DFT results

According to PBEsol ΔSCF on r2SCAN+rVV10 geometries, a surface Ir atom (bonded to H and 9 Ir; 0.1 Å above the adsorbate-free surface's top heavy atom) beside the adsorbed product of the step GeH4 → GeH3* + H* on bare Ir(111) slab (0.98 nm⁻² coverage) (remark: its lab check passed, but had no case like this; the product may have lower forms) has an EB(Ir 4f7/2) (EF = 0, calibrated to one experimental line) of 60.53 eV and an Ir 4f7/2 core-level shift with respect to the substrate line of -0.28 eV.